Computed values

Compound & Space group & System & Functional & Remark & Result \\
\hline
corundum (Al2O3) & - & Zn at the Al position next to Zn at the Al position, ground-state structure at each charge state q & DD-r2SCAN & the supercell may bias an open shell's anisotropy; not checked against measurements & lowest principal value of the elastic dipole (positive if it expands the crystal) (charge -1, Fermi level at the valence band top) 9.3 eV; middle principal value of the elastic dipole (positive if it expands the crystal) (charge -1, Fermi level at the valence band top) 21.6 eV; highest principal value of the elastic dipole (positive if it expands the crystal) (charge -1, Fermi level at the valence band top) 24.3 eV \\
amorphous Si2N2O with NH2, OH and NH surface densities of 1.7, 3.4 and 3.4 nm⁻², respectively & - & etch step (*NH)2(*O)SiF + HF(g) + HF(g) → (*NH)(*O)SiF2 + *NH2 + HF(g) (HF breaking the Si-N back bond, with a second HF as the proton's relay), starting coordination of the Si site: 1 F at 1.59 Å + 1 O at 1.64 Å + 2 N at 1.69, 1.71 Å, scissile bond 1.71 Å, A_cell = 1.18 nm² & rev-vdW-DF2//r2SCAN+rVV10 & not checked against measurements; its edge-sharing tetrahedra may be unusually reactive; one patch of a glass that a learned potential made; one site of one small amorphous model; the surface is metastable, as it has a lower form & reaction energy (from the separated reactants to the separated products) -1.15 eV; reaction energy (from the separated reactants to the adsorbed products, before desorption) -1.48 eV; desorption energy of the gaseous product 0.33 eV \\
w-AlN & - & Zr at the Al position next to an Al vacancy defect, charge -1, spin 1/2, about C1 symmetry, nucleus: N with 3 Al at 1.87 to 1.89 Å, with the most spin & r2SCAN on HSE06 geometries & in a test radical the isotropic part was over 25% off the all-electron value & isotropic ¹⁴N hyperfine coupling a 49.8 MHz; axial ¹⁴N hyperfine coupling b (A∥ = a + 2b) 36.0 MHz \\
gaseous Pt(OH)(acac) & - & name: (acetylacetonato)(hydroxo)platinum & r2SCAN-D4//ωB97X-D3(BJ) & not checked against measurements & vertical ionization energy 7.84 eV; adiabatic ionization energy 7.50 eV; vertical electron affinity 1.05 eV; adiabatic electron affinity 1.52 eV; anion vertical detachment energy 2.15 eV \\
reaction Rh(C2H4)2(acac)* → Rh(C2H4)(acac)* + C2H4* on Rh(211) precovered with 5.6 CH3 per nm² & - & 1.78 nm² cell, acac: acetylacetonate & harmonic transition-state theory on r2SCAN+rVV10//rev-vdW-DF2 & the same calculation in rev-vdW-DF2 missed its lab check on clean surfaces' barriers; DFT didn't follow the whole path; the slab's lower magnetic state isn't used; may be too fast, as any rise to the separated fragments isn't counted & log10 of the forward rate constant in s⁻¹ (200 °C) 9.4; log10 of the forward rate constant in s⁻¹ (300 °C) 10.0; log10 of the forward rate constant in s⁻¹ (400 °C) 10.5; log10 of the reaction probability per collision from the gas (300 °C, if the layer doesn't block it) 0.0 \\
adatom of Cl on the Se face of free-standing Janus 2H-WSSe monolayer & - & - & HSE06 & such sites, shapes and spins missed their lab check & height of the Cl atom above the sheet's outer atomic plane (charge 0) 2.53 Å; Bader charge of the Cl atom (charge 0) -0.38 e; net spin moment (charge -1) 0.0 μB; distance from the Cl atom to its nearest neighbour, Se (charge -1) 3.14 Å; height of the Cl atom above the sheet's outer atomic plane (charge -1) 2.55 Å; Bader charge of the Cl atom (charge -1) -0.77 e \\
Si at the Σ3 (112)[1-10] twin (coherent, symmetric tilt) in bcc W & - & solute coverage of 1.36 nm⁻² & RPBE & the same calculation in r2SCAN missed its lab check & segregation energy from its most stable site in bulk W (negative if bound) (most stable site) -0.36 eV \\
conversion of Mo(acac)3* to co-adsorbed Mo(CH3C(O)CC(CH3)O)(acac)2* and H* on Mo(110) covered beforehand with 9.1 H per nm² & - & 1.75 nm² cell, acac: acetylacetonate & RPBE//rev-vdW-DF2 & - & activation barrier from the adsorbed reactant 0.67 eV; energy of the transition state relative to the gas-phase reactant 0.06 eV; energy of the transition state less that on the clean surface, both relative to the gas 1.42 eV \\
clean Cu(111) & - & Cl atom (in AlCl2; bonded to Al) of the adsorbed product of the step AlCl3 → AlCl2* + Cl*, areal coverage of 1.14 per square nanometer & PBEsol ΔSCF on r2SCAN+rVV10 geometries & its lab check passed, but had no case like this; the product may have lower forms & core-level Cl 2p3/2 binding energy (from the Fermi level, calibrated to one measured line) 198.62 eV \\
Nb4N3 & I4/mmm & Si at the Nb position, most stable of the symmetry-inequivalent sites, chemical-potential limits from the pure elements or the onset of spontaneous vacancies, other compounds neglected & PBEsol on r2SCAN geometries & not checked against measurements & solution energy (Nb-rich, Si from bulk Si) 2.87 eV; solution energy (N-rich, Si from bulk Si) 0.83 eV \\
SiH3Cl* dissociation to SiH2Cl* + H* on the Si-terminated (011) surface of MnP-type RhSi, axes ordered b < a < c, with a precoverage of 12.6 Si per nm² & - & cell cross-section 1.58 nm^2 & rev-vdW-DF2 & the search may have missed a lower arrangement of the layer & Si-H distance in the transition state (breaking bond) 1.68 Å; magnitude of the transition state's imaginary frequency (rigid slab) 115 cm-1; net Bader charge on the adsorbate in the transition state -0.28 e; zero-point correction to the forward barrier -0.08 eV \\
initially clean monoclinic WO3(001) with 1.8 × 10¹⁴ O atoms per cm² replaced, each by 2 F atoms & - & removal of one surface atom as WO2F2(g), 1.08 nm^2 surface supercell & rev-vdW-DF2//r2SCAN+rVV10 & not checked against measurements; an upper bound & removal energy (at the easiest site found, with any ligands taken from the surface) 3.24 eV \\
threefold As with two Ga and one As neighbour, carrying a dangling bond, near the interface of Al2O3 on As-terminated GaAs(001) & - & 1.2 Å into the GaAs from interface 1, the upper As-terminated (001) face of GaAs against Al2O3, total charge 0, reaction: among the atoms of As• + HCl, a step that breaks Cl-H and forms As-H & r²SCAN & one path at one site in one model; a more direct path may be much lower; not checked against measurements & energy of the transition state relative to the neutral passivated site alone and a free H atom -1.23 eV \\
Pt(111)-supported Nb3 cluster & - & minimum-energy configuration found, non-reacted with the surface & r2SCAN+rVV10 & this method missed its lab check; the program warned about an electronic state & binding energy per atom against isolated adatoms (positive if bound) -0.49 eV; energy to detach one atom as an isolated adatom -0.52 eV; energy per atom relative to the bulk metal 0.24 eV; binding energy per atom against free atoms (positive if bound) 6.52 eV \\
otherwise H-covered Si(001)-2×1 & - & band of the wag of BH2 bonded to Ge and Si (mixed with the bend of SiH bonded to B and two Si; one mode per cell) at the reacting site after the step BH3(g) → BH2* + H* (at the two atoms of one dimer (bare Si and bare Ge)), 2.4 nm² cell & r2SCAN+rVV10 & other bonds also changed, which the equation doesn't show; the product may have lower forms & harmonic wavenumber 764 cm-1; harmonic wavenumber with D in place of H 636 cm-1 \\
substitutional W–V_Rh pair diffusion along the Σ3 (112)[1-10] symmetric tilt grain boundary in CsCl-type RhAl & - & - & RPBE & not checked against measurements & migration barrier (along [1-10]) 3.30 eV \\